DFT results

1. N2 Se1 Th2 (#164): r2SCAN hole polaron effective mass 1.5 m₀
2. Au1 La1 Te2 (#57): r²SCAN+rVV10 and r²SCAN hole polaron effective mass 0.49 m₀
3. Mg3PdO2(BO3)2 (C2/m): r2SCAN hole polaron effective mass 2.8 m₀
4. Ga1 S2 (#2): r²SCAN+rVV10 and r²SCAN hole polaron effective mass 4.2 m₀
5. CdGa4As4Se (R3m): r2SCAN hole polaron effective mass 0.48 m₀
6. LaCuO3 (Ama2): r2SCAN hole polaron effective mass 16 m₀
7. orthorhombic silicon phosphide: r²SCAN+rVV10 and r²SCAN hole polaron effective mass 1.1 m₀
8. B13 C2 Li1 (#74): r2SCAN hole polaron effective mass 1.9 m₀
9. Cd1 Na1 S3 Sb1 (#15): r2SCAN hole polaron effective mass 2.4 m₀
10. AgIn3Se5 (P1): r²SCAN+rVV10 and r²SCAN hole polaron effective mass 0.58 m₀
11. As2Te3O11 (P-1): r²SCAN+rVV10 and r²SCAN hole polaron effective mass 7.1 m₀
12. Bi1 S3 Y1 (#11): r²SCAN+rVV10 and r²SCAN hole polaron effective mass 1.1 m₀
13. Cd2SeS (I-42d): r²SCAN+rVV10 and r²SCAN hole polaron effective mass 0.99 m₀
14. B1 S2 Tl1 (#166): r2SCAN hole polaron effective mass 3.2 m₀
15. CaLaGa3S7 (P21): r2SCAN hole polaron effective mass 1.8 m₀
16. Ag1 Al1 Te4 Zn2 (#121): r²SCAN+rVV10 and r²SCAN hole polaron effective mass 0.51 m₀